With DFT (r2SCAN), we obtain for TiPdPtGa [F-43m, no. 216] a PDOS(EF) of titanium 3d orbitals per eV per atom of Ti of 1.45, a PDOS(EF) of palladium 4d orbitals per eV per atom of Pd of 0.47, a PDOS(EF) of platinum 5d orbitals per eV per atom of Pt of 0.37, a PDOS(EF) of gallium 4s orbitals per eV per atom of Ga of 0.041 and a PDOS(EF) of gallium 4p orbitals per eV per atom of Ga of 0.39.

Calculations on La₄RuCu [C2/c, no. 15] with DFT (r2SCAN) yield a real part of the dielectric function at 633 nm of -5.5 and an imaginary part of the relative permittivity at 633 nm of 19.